Calculated properties

compound & system & theory & remark & Zn 2p3/2 binding energy (referenced to the vacuum level of the adsorbate-free surface, calibrated to one measured line) [eV] \\
\hline
hydroxylated wurtzite ZnO(0001) surface with 5.6 OH per nm² in bridge sites & surface Zn atom (bonded to 4 O, and to O of the adsorbate; 1.1 Å below the adsorbate-free surface's top heavy atom; one of 4 alike) beside reacted HCOOH (split into OH (on Zn) and CHO (on O and Zn)), at a coverage of 0.92/nm² & r2SCAN ΔSCF on r2SCAN+rVV10 geometries & the slab has an unscreened polarization field; the slab's own field lowers the top's lines by roughly 0.2 eV against the substrate's; its calibration, in a metal, may not carry over; other products may be lower & 1024.20 \\